DFT results

Q: What does dielectric-dependent range-separated hybrid r2SCAN give for Te_Ga in free-standing monolayer GaTe (remark: such values missed their lab check)?
A: The (−/2−) defect level above the top of the valence band is 2.85 eV, the (−/2−) defect level below the bottom of the conduction band is -0.01 eV and the CTL (-1/-2) w.r.t. vacuum is -3.24 eV.

Task: estimate the r2SCAN with HSE06 band edges + a polaron self-interaction correction result for Er_{Zr} in zircon-type ZrSiO4 (remark: the host's gap may be too narrow; this method missed its lab check; 4f levels left out).
Answer: (0/−) defect level above the top of the valence band 0.82 eV and (0/−) defect level below the bottom of the conduction band 5.62 eV

Task: estimate the r2SCAN meta-GGA result for the H_{i}–H_{i} pair in β-trisilicon tetranitride (P63/m) (in its lowest form at each charge) (remark: the pair may not be bound; not checked against measurements).
Answer: (2+/0) defect level above the top of the valence band 0.67 eV, pressure coefficient of the (+2/0) charge transition level with respect to the valence band edge -11 meV/GPa and pressure derivative of the (+2/0) level depth below the conduction-band minimum 25 meV/GPa

Q: What does r2SCAN meta-GGA give for F_{C} in 4H-carborundum (on the quasi-cubic site of C, net spin 0 μB at charge +1 and 1 μB at charge 0) (remark: this method missed its lab check)?
A: The (+/0) defect level above the top of the valence band is 2.41 eV and the (+/0) defect level below the bottom of the conduction band is 0.20 eV.

Task: estimate the DD-RSH-CAM result for Ru_{La} in hexagonal lanthanum(III) oxide (P-3m1) (remark: less sure for a partly filled d or f shell; r2SCAN misplaces the host's 4f levels; an unsure finite-size correction; the carriers may be the host's own; a charge may not be stable; the host's gap may be too wide).
Answer: (5+/2+) defect level above the top of the valence band 1.55 eV and (5+/2+) defect level below the bottom of the conduction band 4.74 eV

Q: What does HISS give for Te_{O} in monoclinic hafnium dioxide (on the O site with 3 Hf neighbours at a mean 2.08 Å, net spin 1 μB at charge +3 and 0 μB at charge +2, in a metastable form at charge +3) (remark: it has rearranged away from the named sites; one charge is never the lowest (negative U); this method missed its lab check)?
A: The (3+/2+) defect level above the top of the valence band is 2.36 eV and the (3+/2+) defect level below the bottom of the conduction band is 4.22 eV.

Q: What does r2SCAN+rVV10 + SOC give for germanium substituting for sulfur in a free-standing black-phosphorus-like puckered GeS monolayer (remark: an unsure charge correction; such values missed their lab check)?
A: The (2+/+) defect level above the top of the valence band is -0.90 eV, the (2+/+) defect level below the bottom of the conduction band is 2.85 eV, the CTL (+2/+1) w.r.t. vacuum is -6.23 eV, the (−/2−) defect level above the top of the valence band is 2.35 eV, the (−/2−) defect level below the bottom of the conduction band is -0.39 eV and the CTL (-1/-2) w.r.t. vacuum is -2.99 eV.

Task: estimate the G0W0@r2SCAN + r2SCAN relaxation energies result for Br on O's site in B-Ta2O5 (C2/c) (on the 4e site with 2 Ta neighbours at a mean 1.91 Å) (remark: the host's gap is unsure; not converged with the cell's size; not checked against measurements).
Answer: (3+/+) defect level above the top of the valence band 0.76 eV

Task: estimate the DD-RSH-CAM result for Ir_{Ge} in zinc-blende GeSi (F-43m) (remark: spin-orbit coupling matters here, and is left out; less sure for a partly filled d or f shell; not converged with the cell's size).
Answer: (+/0) defect level above the top of the valence band 0.31 eV, (+/0) defect level below the bottom of the conduction band 0.70 eV, (0/−) defect level above the top of the valence band 0.69 eV and (0/−) defect level below the bottom of the conduction band 0.32 eV

Q: What does G0W0@r2SCAN + r2SCAN relaxation energies give for Cr_{i} in alpha-gallia (remark: a lower state may be missing; less sure for a partly filled d or f shell; a charge may not be stable; an unsure finite-size correction; the carriers may be the host's own; the host's gap may be too narrow; not converged with the cell's size; not checked against measurements)?
A: The (6+/5+) defect level above the top of the valence band is 0.29 eV.

Task: estimate the HSE06 hybrid DFT result for Mg_{Sc} in cubic scandium(III) oxide (on the 24d site with 6 O neighbours at a mean 2.12 Å) (remark: the host's gap may be too narrow; not checked against measurements).
Answer: (+/−) defect level above the top of the valence band 1.06 eV and (+/−) defect level below the bottom of the conduction band 4.67 eV

Task: estimate the r2SCAN+rVV10 + SOC result for Re on Mo's site beside O on S's site in free-standing monolayer 2H-MoS2 (remark: such values missed their lab check).
Answer: (+/0) defect level above the top of the valence band 1.15 eV, (+/0) defect level below the bottom of the conduction band 0.57 eV and CTL (+1/0) w.r.t. vacuum -4.97 eV

Task: estimate the HSE06 hybrid DFT result for S_{Ge} in diamond-cubic germanium (Fd-3m) (remark: an unsure finite-size correction; spin-orbit coupling matters here, and is left out; a charge may not be stable; this method missed its lab check).
Answer: (2+/+) defect level above the top of the valence band 0.18 eV and (2+/+) defect level below the bottom of the conduction band 0.58 eV
Measurements on Ge (Fd-3m) find a defect level below the conduction band of 280 meV (for S, substitutional double donor, neutral state D0 (0/+)) and a defect level below the conduction band of 590 meV (for S, double donor, singly ionised state D+ (+/++), substitutional).

Task: estimate the dielectric-dependent range-separated hybrid r2SCAN result for carbon substituting for selenium in a free-standing black-phosphorus-like puckered GeSe monolayer (remark: such values missed their lab check).
Answer: (0/−) defect level above the top of the valence band 1.41 eV, (0/−) defect level below the bottom of the conduction band 1.25 eV, CTL (0/-1) w.r.t. vacuum -4.11 eV, (−/2−) defect level above the top of the valence band 2.22 eV, (−/2−) defect level below the bottom of the conduction band 0.43 eV and CTL (-1/-2) w.r.t. vacuum -3.29 eV

Task: estimate the dielectric-dependent range-separated hybrid r2SCAN result for an adatom of Na on free-standing monolayer 2H-MoTe2 (remark: the defect holds the carrier little better than the perfect sheet does; a charge is only barely stable; such values missed their lab check).
Answer: (0/−) defect level above the top of the valence band 1.79 eV, (0/−) defect level below the bottom of the conduction band 0.11 eV and CTL (0/-1) w.r.t. vacuum -3.61 eV

Task: estimate the dielectric-dependent range-separated hybrid r2SCAN result for 1T-ZrS2 (monolayer, free-standing), defect: Ni adatom (remark: such values missed their lab check).
Answer: (2+/+) defect level above the top of the valence band 0.69 eV, (2+/+) defect level below the bottom of the conduction band 2.17 eV, CTL (+2/+1) w.r.t. vacuum -6.82 eV, (+/0) defect level above the top of the valence band 1.40 eV, (+/0) defect level below the bottom of the conduction band 1.45 eV and CTL (+1/0) w.r.t. vacuum -6.10 eV